Mg2Y3Zn [P-3m1]; DFT (r2SCAN); cell volume per atom: 26 Å³ per atom
Cd1 Mg2 Se6 Zn3 [P1, no. 1]; DFT (r2SCAN); electron effective mass m*: 0.16 m₀
Al3 Co2 Sr1 [P6/mmm, no. 191]; SevenNet-l3i5 (machine-learned potential); E_form: -0.3 eV atom⁻¹
PdTa2S4Se2 [C2/m]; r2SCAN+D3(BJ); near-Fermi-level density of states (DOS, window half-width ≈ 0.4 eV): 0.144 states/eV per atom